Calculated properties

| Crystal | Space group | Case | Functional | Remark | Result |
|---|---|---|---|---|---|
| orthorhombic NbNiSi3 | Cmmm | -0.8% [001] uniaxial strain | SevenNet-l3i5 (machine-learned potential) | - | strain-induced change in total energy 0.335 meV per atom; uniaxial stress σ (positive in tension) -0.945 GPa |
| triclinic C18H12N4 | P-1 | pressure: 1 GPa | MVS | doubtful | hole effective mass m_h* harmonically averaged over directions 0.732 m_0 |